DFT results

Nb8AgPd3 in C2/m by DFT (r2SCAN) -> mean distance from Pd to its 12 nearest neighbours 2.890 Å, mean distance from Ag to its 12 nearest neighbours 2.898 Å